Relaxed structures from a DFT study of these cases:
- a 2-atom Mg cluster on hydroxylated α-Al2O3(0001), with 15.3 bridging OH per nm²
- a single Mg adatom on hydroxylated α-Al2O3(0001), with 15.3 bridging OH per nm²
- a 3-atom Mg cluster on hydroxylated α-Al2O3(0001), with 15.3 bridging OH per nm²
- a 4-atom Mg cluster on hydroxylated α-Al2O3(0001), with 15.3 bridging OH per nm²
- a 5-atom Mg cluster on hydroxylated α-Al2O3(0001), with 15.3 bridging OH per nm²
- a 6-atom Mg cluster on hydroxylated α-Al2O3(0001), with 15.3 bridging OH per nm²

They can include metastable forms and reference structures, such as a clean host or a free molecule. Learned potentials proposed many of the starting structures, and made any amorphous part.

A slab (Al49H21Mg3O84), relaxed in r2SCAN+rVV10 with the first 35 atoms held:
157
Lattice="12.5758 0 0 -6.2879 10.891 0 0 0 26" pbc="T T F"
Al 0.001 0 2
Al 8.085 1.556 2
Al 3.594 3.112 2
Al -0.897 4.668 2
Al 7.187 6.224 2
Al 2.696 7.78 2
Al -1.796 9.336 2
O 11.002 0.59 2.137
O 1.299 1.069 2.137
O 3.871 1.453 2.137
O 6.511 2.146 2.137
O 9.383 2.625 2.137
O -0.621 3.009 2.137
O 2.019 3.702 2.137
O 4.892 4.181 2.137
O 7.464 4.565 2.137
O -2.472 5.258 2.137
O 0.401 5.737 2.137
O 2.972 6.121 2.137
O 5.612 6.814 2.137
O -4.091 7.293 2.137
O -1.519 7.677 2.137
O 1.121 8.369 2.137
O 3.994 8.848 2.137
O 6.565 9.233 2.137
O -3.37 9.925 2.137
O -0.498 10.404 2.137
O 2.074 10.788 2.137
Al 5.39 1.038 3.002
Al 0.899 2.594 3.002
Al 8.984 4.149 3.002
Al 4.492 5.705 3.002
Al 0.001 7.261 3.002
Al -4.49 8.817 3.002
Al 3.594 10.373 3.002
Al 2.695 0.519 3.282
Al 10.78 2.073 3.281
Al 6.29 3.63 3.282
Al 1.799 5.187 3.279
Al -2.695 6.743 3.28
Al 5.39 8.299 3.282
Al 0.899 9.855 3.281
O 4.275 0.066 4.28
O 6.789 0.56 4.278
O 9.597 0.934 4.278
O -0.214 1.621 4.279
O 2.298 2.118 4.281
O 5.107 2.49 4.281
O 7.87 3.177 4.282
O 10.38 3.675 4.277
O 0.618 4.045 4.279
O 3.379 4.73 4.281
O 5.89 5.225 4.281
O 8.7 5.6 4.282
O -1.116 6.288 4.277
O 1.399 6.78 4.275
O 4.206 7.153 4.278
O 6.971 7.843 4.28
O -3.091 8.338 4.279
O -0.289 8.71 4.278
O 2.48 9.401 4.275
O 4.993 9.895 4.276
O -4.776 10.268 4.279
Al -0.897 4.666 5.137
Al 2.695 7.78 5.146
Al 8.087 1.554 5.157
Al 3.598 3.11 5.151
Al 7.187 6.223 5.155
Al -1.799 9.336 5.155
Al -6.288 10.889 5.155
Al 5.392 1.036 5.614
Al 0.899 2.591 5.613
Al 8.979 4.149 5.615
Al 4.492 5.706 5.611
Al -0.003 7.267 5.604
Al -4.496 8.819 5.613
Al 3.592 10.372 5.613
O -0.633 3.228 6.446
O 1.309 8.262 6.445
O 8.362 0.122 6.463
O 11.187 0.476 6.465
O 1.115 0.966 6.469
O 3.869 1.676 6.464
O 6.696 2.034 6.469
O 9.198 2.522 6.47
O 2.212 3.595 6.481
O 4.702 4.079 6.485
O 7.465 4.79 6.471
O -2.29 5.154 6.484
O 0.204 5.63 6.455
O 2.97 6.33 6.467
O 5.796 6.699 6.469
O 8.296 7.187 6.466
O -1.521 7.887 6.476
O 3.812 8.736 6.458
O 6.565 9.456 6.467
O -3.185 9.811 6.467
O -0.685 10.293 6.465
Al 2.695 0.513 7.395
Al 10.778 2.066 7.394
Al 6.3 3.628 7.401
Al 1.784 5.191 7.376
Al -2.712 6.747 7.393
Al 5.393 8.294 7.402
Al 0.903 9.852 7.392
Al 12.552 0.015 7.728
Al 8.064 1.571 7.733
Al 3.587 3.114 7.719
Al -0.915 4.662 7.69
Al 7.164 6.243 7.727
Al 2.684 7.806 7.708
Al -1.812 9.358 7.729
O 0.633 4.196 8.52
O 1.518 6.68 8.53
H -0.531 6.867 8.512
O 6.93 0.44 8.602
O 9.607 1.104 8.569
O -0.427 1.539 8.619
O 2.455 2.012 8.621
O 5.122 2.653 8.566
O 7.662 3.095 8.63
O -2.034 3.568 8.613
O 6.034 5.115 8.606
H 3.962 5.286 8.615
O 8.715 5.78 8.584
O 4.21 7.313 8.562
O 6.764 7.763 8.625
O -2.942 8.222 8.596
O -0.271 8.872 8.556
O 2.271 9.315 8.61
O 5.13 9.777 8.599
O -4.768 10.441 8.572
O -2.221 10.877 8.623
H 4.827 0.591 8.657
H 0.328 2.148 8.659
H 8.416 3.705 8.676
O 3.207 4.662 8.69
O -1.247 6.213 8.669
H 7.507 8.389 8.653
H 3.022 9.929 8.665
H 7.258 0.162 9.461
H 9.779 1.313 9.487
H 2.821 1.713 9.459
H 5.322 2.813 9.489
H -1.675 3.287 9.461
H 0.69 4.299 9.492
H 6.369 4.857 9.469
H 8.817 6.05 9.499
H 1.665 6.577 9.482
H 4.327 7.518 9.493
H -2.669 8.036 9.499
H -0.09 9.026 9.488
H 5.448 9.514 9.466
H -4.614 10.68 9.487
Mg 2.702 4.729 10.791
Mg -0.779 5.981 10.819
Mg 1.725 7.596 11.955

A slab (Al49H21Mg3O84), relaxed in r2SCAN+rVV10 with the first 35 atoms held:
157
Lattice="12.5758 0 0 -6.2879 10.891 0 0 0 26" pbc="T T F"
Al 0.001 0 2
Al 8.085 1.556 2
Al 3.594 3.112 2
Al -0.897 4.668 2
Al 7.187 6.224 2
Al 2.696 7.78 2
Al -1.796 9.336 2
O 11.002 0.59 2.137
O 1.299 1.069 2.137
O 3.871 1.453 2.137
O 6.511 2.146 2.137
O 9.383 2.625 2.137
O -0.621 3.009 2.137
O 2.019 3.702 2.137
O 4.892 4.181 2.137
O 7.464 4.565 2.137
O -2.472 5.258 2.137
O 0.401 5.737 2.137
O 2.972 6.121 2.137
O 5.612 6.814 2.137
O -4.091 7.293 2.137
O -1.519 7.677 2.137
O 1.121 8.369 2.137
O 3.994 8.848 2.137
O 6.565 9.233 2.137
O -3.37 9.925 2.137
O -0.498 10.404 2.137
O 2.074 10.788 2.137
Al 5.39 1.038 3.002
Al 0.899 2.594 3.002
Al 8.984 4.149 3.002
Al 4.492 5.705 3.002
Al 0.001 7.261 3.002
Al -4.49 8.817 3.002
Al 3.594 10.373 3.002
Al 2.694 0.522 3.28
Al 10.779 2.073 3.282
Al 6.288 3.629 3.284
Al 1.799 5.187 3.283
Al -2.694 6.743 3.277
Al 5.39 8.299 3.281
Al 0.901 9.854 3.28
O 4.274 0.072 4.276
O 6.787 0.559 4.277
O 9.595 0.933 4.279
O -0.219 1.627 4.281
O 2.296 2.118 4.282
O 5.104 2.488 4.285
O 7.87 3.174 4.285
O 10.382 3.671 4.285
O 0.613 4.046 4.285
O 3.38 4.732 4.283
O 5.896 5.221 4.282
O 8.7 5.597 4.281
O -1.115 6.288 4.28
O 1.401 6.781 4.279
O 4.214 7.152 4.279
O 6.97 7.846 4.276
O -3.094 8.343 4.273
O -0.281 8.714 4.269
O 2.484 9.397 4.28
O 4.992 9.895 4.273
O -4.779 10.272 4.277
Al 7.185 6.225 5.147
Al -1.794 9.343 5.13
Al 12.569 0.004 5.152
Al 8.084 1.546 5.156
Al 3.591 3.114 5.161
Al -0.896 4.67 5.154
Al 2.706 7.774 5.159
Al 5.384 1.044 5.616
Al 0.894 2.602 5.617
Al 8.982 4.133 5.607
Al 4.498 5.701 5.622
Al 0.017 7.267 5.601
Al -4.504 8.832 5.603
Al 3.592 10.361 5.615
O 8.298 7.182 6.438
O -1.517 7.912 6.427
O 8.356 0.109 6.462
O 11.182 0.472 6.459
O 1.098 0.969 6.463
O 3.859 1.677 6.482
O 6.696 2.026 6.472
O 9.196 2.514 6.48
O -0.633 3.235 6.481
O 2.199 3.599 6.478
O 4.719 4.069 6.474
O 7.484 4.767 6.489
O -2.29 5.147 6.476
O 0.204 5.639 6.473
O 2.979 6.346 6.463
O 5.815 6.685 6.474
O 1.316 8.258 6.454
O 3.823 8.734 6.471
O 6.555 9.449 6.457
O -3.189 9.839 6.453
O -0.685 10.299 6.457
Al -2.684 6.778 7.287
Al 2.669 0.541 7.394
Al 10.778 2.062 7.386
Al 6.297 3.606 7.422
Al 1.806 5.214 7.414
Al 5.405 8.276 7.415
Al 0.906 9.827 7.405
Al 8.053 1.519 7.73
Al 3.581 3.151 7.736
Al -0.886 4.694 7.733
Al 7.205 6.195 7.721
Al 2.694 7.799 7.736
Al -1.799 9.377 7.685
Al 6.254 10.871 7.724
O 6.847 7.75 8.546
O -2.966 8.255 8.541
H -3.883 8.597 8.532
O -0.295 8.857 8.534
O 6.907 0.407 8.585
H 4.826 0.624 8.639
O 9.616 1.113 8.56
O -0.452 1.521 8.618
H 0.387 1.998 8.644
O 2.388 2.059 8.615
O 5.104 2.645 8.576
O -2.088 3.625 8.632
O 0.623 4.358 8.637
O 3.178 4.669 8.615
O 6.097 5.084 8.626
O 8.79 5.881 8.64
O -1.327 6.277 8.613
O 1.526 6.705 8.568
H -0.534 6.853 8.616
O 4.225 7.313 8.593
O 2.279 9.317 8.617
O 5.151 9.75 8.619
O -4.756 10.472 8.554
O -2.211 10.886 8.646
O 7.631 3.002 8.674
H 9.165 4.989 8.696
H 3.908 5.305 8.684
H 3.026 9.934 8.656
H 8.463 3.461 8.819
H 1.03 3.585 9.032
H 7.139 0.162 9.485
H 9.819 1.195 9.491
H 2.647 1.78 9.507
H 5.264 2.818 9.505
H -1.75 3.376 9.499
H 6.397 4.861 9.511
H 1.7 6.397 9.46
H 4.32 7.585 9.51
H 6.743 7.777 9.514
H -0.186 8.968 9.488
H 5.458 9.598 9.526
H -4.693 10.609 9.52
Mg -2.664 7.036 10.217
Mg -2.362 10.311 10.978
Mg -4.791 8.721 11.774

A slab (Al49H21Mg3O84), relaxed in PBEsol with the first 35 atoms held:
157
Lattice="12.5758 0 0 -6.2879 10.891 0 0 0 26" pbc="T T F"
Al 0.001 0 2
Al 8.085 1.556 2
Al 3.594 3.112 2
Al -0.897 4.668 2
Al 7.187 6.224 2
Al 2.696 7.78 2
Al -1.796 9.336 2
O 11.002 0.59 2.137
O 1.299 1.069 2.137
O 3.871 1.453 2.137
O 6.511 2.146 2.137
O 9.383 2.625 2.137
O -0.621 3.009 2.137
O 2.019 3.702 2.137
O 4.892 4.181 2.137
O 7.464 4.565 2.137
O -2.472 5.258 2.137
O 0.401 5.737 2.137
O 2.972 6.121 2.137
O 5.612 6.814 2.137
O -4.091 7.293 2.137
O -1.519 7.677 2.137
O 1.121 8.369 2.137
O 3.994 8.848 2.137
O 6.565 9.233 2.137
O -3.37 9.925 2.137
O -0.498 10.404 2.137
O 2.074 10.788 2.137
Al 5.39 1.038 3.002
Al 0.899 2.594 3.002
Al 8.984 4.149 3.002
Al 4.492 5.705 3.002
Al 0.001 7.261 3.002
Al -4.49 8.817 3.002
Al 3.594 10.373 3.002
Al 2.695 0.519 3.294
Al 10.779 2.073 3.293
Al 6.29 3.63 3.294
Al 1.798 5.187 3.29
Al -2.695 6.744 3.292
Al 5.39 8.299 3.293
Al 0.899 9.855 3.293
O 4.274 0.069 4.29
O 6.787 0.557 4.288
O 9.601 0.934 4.288
O -0.215 1.623 4.289
O 2.297 2.115 4.291
O 5.11 2.49 4.291
O 7.868 3.18 4.292
O 10.378 3.672 4.287
O 0.622 4.044 4.288
O 3.377 4.733 4.292
O 5.888 5.223 4.291
O 8.703 5.6 4.292
O -1.118 6.291 4.287
O 1.397 6.778 4.285
O 4.209 7.153 4.288
O 6.969 7.846 4.29
O -3.094 8.336 4.289
O -0.285 8.71 4.288
O 2.479 9.404 4.285
O 4.991 9.892 4.287
O -4.773 10.268 4.289
Al -0.896 4.666 5.15
Al 8.088 1.554 5.169
Al 3.598 3.11 5.163
Al 7.187 6.223 5.167
Al 2.695 7.78 5.158
Al -1.799 9.336 5.167
Al -6.288 10.89 5.167
Al 5.391 1.035 5.626
Al 0.898 2.591 5.626
Al 8.979 4.149 5.628
Al 4.491 5.705 5.624
Al -0.004 7.267 5.617
Al -4.497 8.819 5.625
Al 3.591 10.371 5.625
O 8.36 0.122 6.48
O 11.187 0.476 6.484
O 1.116 0.965 6.487
O 3.867 1.676 6.48
O 6.697 2.034 6.487
O 9.199 2.52 6.488
O -0.635 3.228 6.462
O 2.213 3.595 6.5
O 4.704 4.077 6.5
O 7.463 4.791 6.487
O -2.29 5.154 6.5
O 0.205 5.628 6.472
O 2.967 6.331 6.483
O 5.796 6.7 6.488
O 8.296 7.187 6.484
O -1.524 7.888 6.491
O 1.31 8.263 6.464
O 3.812 8.734 6.477
O 6.562 9.457 6.483
O -3.185 9.811 6.486
O -0.685 10.291 6.483
Al 2.695 0.513 7.416
Al 10.778 2.066 7.416
Al 6.301 3.628 7.42
Al 1.783 5.19 7.4
Al -2.713 6.747 7.413
Al 5.392 8.294 7.424
Al 0.903 9.851 7.413
Al 3.587 3.115 7.745
Al -0.916 4.663 7.717
Al 2.682 7.805 7.735
Al 12.551 0.016 7.755
Al 8.062 1.571 7.76
Al 7.162 6.244 7.754
Al -1.814 9.358 7.756
H -0.517 6.889 8.535
O 6.923 0.436 8.635
O 9.609 1.089 8.599
O 5.127 2.635 8.594
O -2.041 3.565 8.649
O 0.636 4.178 8.552
O 6.029 5.11 8.642
H 3.979 5.309 8.641
O 8.716 5.765 8.613
O 1.505 6.679 8.561
O 4.212 7.296 8.591
O -2.951 8.218 8.633
O -0.269 8.853 8.582
O 2.275 9.322 8.646
O 5.123 9.774 8.634
O -4.766 10.427 8.601
H 4.846 0.606 8.674
O -0.423 1.547 8.652
O 2.453 2.007 8.659
H 0.342 2.169 8.674
O 7.666 3.103 8.663
H 8.434 3.722 8.691
O 3.216 4.669 8.715
O -1.246 6.223 8.691
O 6.768 7.772 8.658
H 7.525 8.406 8.671
H 3.041 9.945 8.684
O -2.217 10.885 8.656
H 7.3 0.122 9.474
H 9.782 1.342 9.516
H 2.879 1.675 9.469
H 5.319 2.845 9.52
H -1.625 3.26 9.477
H 0.69 4.332 9.532
H 6.419 4.816 9.482
H 8.829 6.068 9.528
H 1.687 6.548 9.519
H 4.317 7.523 9.53
H -2.616 7.997 9.52
H -0.079 9.011 9.523
H 5.498 9.473 9.478
H -4.611 10.704 9.515
Mg 2.695 4.734 10.815
Mg -0.745 5.988 10.841
Mg 1.751 7.645 11.899

A slab (Al49H21Mg3O84), relaxed in rev-vdW-DF2 with the first 35 atoms held:
157
Lattice="12.5758 0 0 -6.2879 10.891 0 0 0 26" pbc="T T F"
Al 0.001 0 2
Al 8.085 1.556 2
Al 3.594 3.112 2
Al -0.897 4.668 2
Al 7.187 6.224 2
Al 2.696 7.78 2
Al -1.796 9.336 2
O 11.002 0.59 2.137
O 1.299 1.069 2.137
O 3.871 1.453 2.137
O 6.511 2.146 2.137
O 9.383 2.625 2.137
O -0.621 3.009 2.137
O 2.019 3.702 2.137
O 4.892 4.181 2.137
O 7.464 4.565 2.137
O -2.472 5.258 2.137
O 0.401 5.737 2.137
O 2.972 6.121 2.137
O 5.612 6.814 2.137
O -4.091 7.293 2.137
O -1.519 7.677 2.137
O 1.121 8.369 2.137
O 3.994 8.848 2.137
O 6.565 9.233 2.137
O -3.37 9.925 2.137
O -0.498 10.404 2.137
O 2.074 10.788 2.137
Al 5.39 1.038 3.002
Al 0.899 2.594 3.002
Al 8.984 4.149 3.002
Al 4.492 5.705 3.002
Al 0.001 7.261 3.002
Al -4.49 8.817 3.002
Al 3.594 10.373 3.002
Al 2.695 0.519 3.302
Al 10.78 2.073 3.301
Al 6.29 3.63 3.302
Al 1.798 5.187 3.299
Al -2.695 6.743 3.3
Al 5.391 8.299 3.301
Al 0.899 9.855 3.301
O 4.273 0.068 4.3
O 6.789 0.557 4.298
O 9.6 0.935 4.298
O -0.216 1.622 4.299
O 2.298 2.115 4.301
O 5.11 2.491 4.3
O 7.867 3.179 4.302
O 10.381 3.671 4.297
O 0.621 4.046 4.299
O 3.376 4.732 4.301
O 5.89 5.223 4.3
O 8.701 5.602 4.301
O -1.118 6.29 4.297
O 1.399 6.778 4.295
O 4.209 7.155 4.298
O 6.968 7.845 4.3
O -3.092 8.336 4.298
O -0.285 8.712 4.299
O 2.478 9.402 4.296
O 4.993 9.892 4.297
O -4.774 10.27 4.299
Al 8.088 1.554 5.184
Al 3.597 3.11 5.177
Al -0.896 4.666 5.165
Al 7.187 6.223 5.181
Al 2.695 7.78 5.173
Al -1.799 9.336 5.181
Al -6.288 10.89 5.182
Al 5.391 1.036 5.643
Al 0.898 2.591 5.643
Al 8.979 4.149 5.644
Al 4.491 5.705 5.64
Al -0.004 7.266 5.634
Al -4.496 8.819 5.641
Al 3.592 10.372 5.642
O 8.362 0.121 6.504
O 11.186 0.478 6.505
O 1.117 0.965 6.508
O 3.868 1.675 6.502
O 6.696 2.035 6.508
O 9.2 2.521 6.509
O -0.631 3.229 6.489
O 2.21 3.595 6.52
O 4.705 4.078 6.52
O 7.463 4.789 6.508
O -2.29 5.153 6.519
O 0.208 5.629 6.495
O 2.969 6.332 6.506
O 5.795 6.699 6.508
O 8.299 7.187 6.503
O -1.522 7.889 6.513
O 1.308 8.262 6.488
O 3.814 8.736 6.498
O 6.565 9.457 6.507
O -3.186 9.814 6.505
O -0.682 10.293 6.504
Al 2.696 0.514 7.442
Al 10.779 2.067 7.443
Al 6.301 3.628 7.446
Al 1.787 5.19 7.427
Al -2.71 6.747 7.438
Al 5.395 8.295 7.447
Al 0.905 9.851 7.439
Al -0.915 4.668 7.746
Al 12.552 0.018 7.782
Al 8.063 1.573 7.787
Al 3.586 3.116 7.77
Al 7.164 6.245 7.78
Al 2.684 7.805 7.761
Al -1.814 9.359 7.78
O 9.608 1.091 8.631
O 5.125 2.639 8.624
O 0.634 4.191 8.596
O 8.717 5.767 8.64
O 1.508 6.681 8.597
H -0.52 6.881 8.587
O 4.215 7.301 8.621
O -0.27 8.858 8.617
O -4.766 10.429 8.632
O 6.92 0.44 8.664
H 4.841 0.605 8.719
O -0.421 1.548 8.683
O 2.445 2.013 8.681
H 0.341 2.167 8.721
O 7.667 3.102 8.692
O -2.048 3.572 8.673
H 8.431 3.72 8.733
O 3.216 4.668 8.74
O 6.024 5.116 8.668
H 3.98 5.301 8.668
O -1.253 6.222 8.719
O 6.768 7.771 8.687
O -2.96 8.226 8.653
H 7.524 8.401 8.714
O 2.277 9.319 8.678
O 5.12 9.778 8.662
H 3.038 9.942 8.726
O -2.216 10.883 8.686
H 7.267 0.161 9.528
H 2.825 1.713 9.524
H -1.679 3.293 9.529
H 6.379 4.85 9.532
H 5.465 9.508 9.528
H 9.778 1.327 9.554
H 5.314 2.832 9.554
H 0.694 4.364 9.566
H 8.826 6.04 9.565
H 1.684 6.543 9.551
H 4.335 7.528 9.557
H -2.675 8.028 9.561
H -0.101 9.044 9.556
H -4.609 10.683 9.552
Mg 2.759 4.71 10.911
Mg -0.899 6.009 10.949
Mg 1.727 7.787 11.944

A slab (Al49H21Mg3O84), relaxed in PBEsol with the first 35 atoms held:
157
Lattice="12.5758 0 0 -6.2879 10.891 0 0 0 26" pbc="T T F"
Al 0.001 0 2
Al 8.085 1.556 2
Al 3.594 3.112 2
Al -0.897 4.668 2
Al 7.187 6.224 2
Al 2.696 7.78 2
Al -1.796 9.336 2
O 11.002 0.59 2.137
O 1.299 1.069 2.137
O 3.871 1.453 2.137
O 6.511 2.146 2.137
O 9.383 2.625 2.137
O -0.621 3.009 2.137
O 2.019 3.702 2.137
O 4.892 4.181 2.137
O 7.464 4.565 2.137
O -2.472 5.258 2.137
O 0.401 5.737 2.137
O 2.972 6.121 2.137
O 5.612 6.814 2.137
O -4.091 7.293 2.137
O -1.519 7.677 2.137
O 1.121 8.369 2.137
O 3.994 8.848 2.137
O 6.565 9.233 2.137
O -3.37 9.925 2.137
O -0.498 10.404 2.137
O 2.074 10.788 2.137
Al 5.39 1.038 3.002
Al 0.899 2.594 3.002
Al 8.984 4.149 3.002
Al 4.492 5.705 3.002
Al 0.001 7.261 3.002
Al -4.49 8.817 3.002
Al 3.594 10.373 3.002
Al 2.693 0.522 3.292
Al 10.779 2.073 3.293
Al 6.289 3.629 3.295
Al 1.799 5.187 3.294
Al -2.694 6.743 3.289
Al 5.39 8.299 3.293
Al 0.901 9.854 3.292
O 4.272 0.076 4.287
O 6.785 0.556 4.286
O 9.598 0.932 4.288
O -0.221 1.629 4.291
O 2.294 2.115 4.292
O 5.105 2.487 4.295
O 7.87 3.175 4.293
O 10.382 3.668 4.295
O 0.615 4.045 4.294
O 3.379 4.734 4.293
O 5.896 5.219 4.29
O 8.704 5.595 4.29
O -1.117 6.292 4.289
O 1.4 6.78 4.287
O 4.218 7.152 4.29
O 6.97 7.846 4.286
O -3.095 8.341 4.283
O -0.279 8.715 4.28
O 2.482 9.398 4.29
O 4.991 9.892 4.283
O -4.778 10.271 4.286
Al -1.795 9.344 5.144
Al 12.569 0.002 5.165
Al 8.084 1.545 5.166
Al 3.59 3.115 5.173
Al -0.896 4.673 5.166
Al 7.187 6.222 5.16
Al 2.707 7.773 5.172
Al 5.381 1.044 5.628
Al 0.893 2.601 5.628
Al 8.986 4.133 5.62
Al 4.499 5.7 5.634
Al 0.014 7.269 5.613
Al -4.502 8.829 5.617
Al 3.59 10.357 5.627
O -1.518 7.917 6.447
O 8.354 0.107 6.479
O 11.182 0.467 6.478
O 1.093 0.968 6.485
O 3.854 1.683 6.503
O 6.695 2.024 6.491
O 9.196 2.51 6.498
O -0.633 3.233 6.502
O 2.198 3.602 6.496
O 4.723 4.067 6.491
O 7.486 4.764 6.504
O -2.285 5.147 6.497
O 0.205 5.639 6.485
O 2.979 6.348 6.479
O 5.819 6.681 6.495
O 8.302 7.178 6.459
O 1.315 8.258 6.476
O 3.825 8.731 6.492
O 6.554 9.445 6.478
O -3.19 9.843 6.47
O -0.684 10.301 6.476
Al -2.678 6.778 7.321
Al 2.663 0.545 7.415
Al 10.779 2.058 7.403
Al 6.302 3.603 7.441
Al 1.805 5.218 7.433
Al 5.407 8.267 7.438
Al 0.903 9.825 7.431
Al 7.215 6.185 7.747
Al -1.805 9.385 7.711
Al 8.051 1.515 7.752
Al 3.583 3.16 7.76
Al -0.876 4.694 7.758
Al 2.692 7.799 7.764
Al 6.246 10.863 7.751
H -3.918 8.595 8.548
O 6.9 0.405 8.622
O 9.618 1.093 8.582
O 5.105 2.625 8.606
O 3.188 4.686 8.64
O -1.313 6.283 8.646
O 1.51 6.704 8.599
H -0.511 6.875 8.642
O 4.227 7.289 8.622
O 6.863 7.75 8.575
O -2.979 8.264 8.57
O -0.301 8.848 8.57
O -4.755 10.47 8.586
O 4.075 0.021 8.666
H 4.834 0.664 8.658
O -0.465 1.515 8.659
H 0.402 1.97 8.698
O 2.351 2.085 8.65
O 7.646 3.009 8.702
O 10.467 3.633 8.664
O 0.635 4.342 8.673
H 9.215 4.975 8.732
O 6.099 5.074 8.662
H 3.922 5.343 8.693
O 8.803 5.87 8.678
O 2.284 9.325 8.652
O 5.143 9.734 8.658
H 3.046 9.95 8.667
H 8.51 3.458 8.786
H 1.08 3.504 8.909
H 7.198 0.127 9.504
H 9.832 1.212 9.517
H 2.621 1.786 9.548
H 5.255 2.842 9.538
H -1.742 3.372 9.529
H 6.47 4.814 9.522
H 1.712 6.351 9.48
H 4.326 7.592 9.54
H -0.223 8.998 9.534
H 6.742 7.767 9.556
H 5.492 9.572 9.563
H -4.688 10.614 9.564
Mg -2.674 7.06 10.259
Mg -2.426 10.323 10.972
Mg -4.86 8.728 11.731

A slab (Al49H21Mg3O84), relaxed in rev-vdW-DF2 with the first 35 atoms held:
157
Lattice="12.5758 0 0 -6.2879 10.891 0 0 0 26" pbc="T T F"
Al 0.001 0 2
Al 8.085 1.556 2
Al 3.594 3.112 2
Al -0.897 4.668 2
Al 7.187 6.224 2
Al 2.696 7.78 2
Al -1.796 9.336 2
O 11.002 0.59 2.137
O 1.299 1.069 2.137
O 3.871 1.453 2.137
O 6.511 2.146 2.137
O 9.383 2.625 2.137
O -0.621 3.009 2.137
O 2.019 3.702 2.137
O 4.892 4.181 2.137
O 7.464 4.565 2.137
O -2.472 5.258 2.137
O 0.401 5.737 2.137
O 2.972 6.121 2.137
O 5.612 6.814 2.137
O -4.091 7.293 2.137
O -1.519 7.677 2.137
O 1.121 8.369 2.137
O 3.994 8.848 2.137
O 6.565 9.233 2.137
O -3.37 9.925 2.137
O -0.498 10.404 2.137
O 2.074 10.788 2.137
Al 5.39 1.038 3.002
Al 0.899 2.594 3.002
Al 8.984 4.149 3.002
Al 4.492 5.705 3.002
Al 0.001 7.261 3.002
Al -4.49 8.817 3.002
Al 3.594 10.373 3.002
Al 2.694 0.522 3.3
Al 10.779 2.073 3.301
Al 6.289 3.629 3.303
Al 1.799 5.187 3.303
Al -2.694 6.743 3.297
Al 5.39 8.299 3.3
Al 0.901 9.854 3.3
O 4.271 0.073 4.297
O 6.787 0.556 4.296
O 9.598 0.934 4.298
O -0.221 1.628 4.301
O 2.296 2.115 4.301
O 5.105 2.489 4.304
O 7.869 3.174 4.304
O 10.383 3.668 4.305
O 0.614 4.047 4.304
O 3.378 4.733 4.303
O 5.897 5.219 4.3
O 8.702 5.597 4.301
O -1.118 6.29 4.299
O 1.401 6.779 4.298
O 4.217 7.153 4.299
O 6.968 7.846 4.296
O -3.094 8.34 4.293
O -0.28 8.716 4.29
O 2.482 9.397 4.299
O 4.992 9.892 4.293
O -4.778 10.272 4.296
Al 12.57 0.003 5.179
Al 8.084 1.546 5.181
Al 3.591 3.114 5.187
Al -0.896 4.671 5.182
Al 7.187 6.224 5.175
Al 2.706 7.773 5.186
Al -1.794 9.342 5.161
Al 5.382 1.044 5.644
Al 0.894 2.601 5.645
Al 8.985 4.134 5.637
Al 4.498 5.7 5.65
Al 0.014 7.268 5.63
Al -4.501 8.829 5.633
Al 3.591 10.359 5.643
O 8.355 0.106 6.499
O 11.181 0.471 6.498
O 1.099 0.969 6.505
O 3.856 1.68 6.52
O 6.695 2.027 6.512
O 9.197 2.513 6.52
O -0.633 3.231 6.523
O 2.197 3.602 6.517
O 4.722 4.068 6.511
O 7.483 4.763 6.527
O -2.289 5.148 6.517
O 0.207 5.638 6.507
O 2.979 6.346 6.501
O 5.815 6.684 6.514
O 8.301 7.18 6.48
O -1.517 7.913 6.468
O 1.314 8.26 6.494
O 3.825 8.732 6.51
O 6.555 9.444 6.498
O -3.191 9.84 6.492
O -0.683 10.301 6.497
Al 2.67 0.541 7.441
Al 10.779 2.06 7.433
Al -2.68 6.779 7.351
Al 6.298 3.605 7.468
Al 1.806 5.216 7.46
Al 5.405 8.27 7.46
Al 0.903 9.826 7.452
Al -1.803 9.382 7.743
Al 8.051 1.518 7.778
Al 3.582 3.155 7.786
Al -0.882 4.694 7.785
Al 7.211 6.19 7.772
Al 2.693 7.8 7.789
Al 6.25 10.866 7.774
O 6.899 0.408 8.649
O 9.617 1.095 8.617
O 5.104 2.629 8.634
O 1.513 6.707 8.628
O 6.857 7.753 8.606
O -2.972 8.259 8.609
H -3.903 8.598 8.595
O -0.295 8.848 8.597
O -4.755 10.462 8.617
O 4.074 0.012 8.698
H 4.833 0.648 8.7
O -0.454 1.517 8.686
H 0.402 1.984 8.723
O 2.366 2.072 8.681
O 7.639 3.006 8.737
O 10.475 3.626 8.696
O 0.63 4.35 8.703
O 3.187 4.679 8.673
O 6.089 5.083 8.689
H 3.925 5.325 8.74
O 8.792 5.873 8.708
O -1.314 6.279 8.671
H -0.513 6.865 8.675
O 4.226 7.295 8.654
O 2.285 9.324 8.681
O 5.137 9.745 8.678
H 3.044 9.947 8.712
H 9.186 4.976 8.77
H 8.488 3.463 8.863
H 1.055 3.537 9.022
H 7.176 0.15 9.543
H 1.7 6.382 9.523
H 9.816 1.216 9.556
H 2.646 1.791 9.579
H 5.255 2.823 9.572
H -1.746 3.38 9.57
H 6.425 4.839 9.567
H 4.314 7.586 9.577
H 6.715 7.755 9.581
H -0.194 8.993 9.557
H 5.449 9.593 9.595
H -4.69 10.634 9.586
Mg -2.664 7.051 10.334
Mg -2.433 10.367 11.115
Mg -4.932 8.715 11.819
